Calculated properties

| Formula | Symmetry | Case | Theory | Result |
|---|---|---|---|---|
| FH6NaO6Te | R3 | - | HSE06@PBE | computed band gap 5.48 eV |
| Co2Li3O6V | C2/m | -1% [010] uniaxial strain | SevenNet-l3i5 (machine-learned potential) | V/N 8.7 A^3/atom |